Crystal	Symmetry	Case	Method	Remark	Work function [eV]	measured
intermetallic Ta₂W₂Mo	Cm	(010) face, 4.5 Å film	r²SCAN	-	4.6	-
NiCu2	-	(010) film, about 7 Å thick, with Ag for the outermost Cu	GGA-PBEsol	-	4.8	-
intermetallic ScPdZnAl	F4̄3m	(110) face, 4.5 Å film	GGA-PBE	-	3.9	-
CuZnSe₂ (copper zinc selenide)	R3m	(112̄0) face, 7.8 Å film	GGA-PBEsol	-	5.6	-
Co	Fm3̄m	(111) face, 4.0 Å film	GGA-PBE	-	5.0	Co (fcc, Fm-3m): work function = 5 eV
TiSSe	-	As atom occupying a S lattice site in a sheet, 25% As	GGA-PBE	-	5.8	-
intermetallic CoPdNi₂	C2/m	(010) face, 5.2 Å film	GGA-PBE	-	4.5	-
fcc Ir	-	(001) face, 13.4 Å film	DFT-LDA	-	5.6	work function = 5.67 eV (fcc, single crystal, (001) face)
intermetallic Co₂Cu	P3̄m1	(101̄0) face, 10.7 Å film	GGA-PBE	-	4.2	-
intermetallic FePt	R3̄m	(112̄0) face, 5.4 Å film	GGA-PBE	-	4.5	-
Nb₂TaCN₂	I4mm	(110) face, 6.6 Å film	GGA-PBEsol	-	3.4	-
nickeline (NiAs)	P63/mmc	(11-20) surface, 3.6 Å film	r²SCAN	-	4.8	-
PtIrSi2	Pmn21	(100) surface, 3.5 Å film	GGA-PBEsol	-	4.7	-
Sb	-	film with its surfaces parallel to the (0001) planes, about 7 Å thick, with Bi for the outermost Sb	WC	doubtful	3.9	-
fcc Pt	-	(110) face, 9.7 Å film	GGA-PBE	-	5.2	work function = 5.84 eV (single crystal, (110) face, field emission)
FeNiB (iron nickel boride)	Ima2	(010) face, 7.5 Å film	GGA-PBEsol	-	4.1	-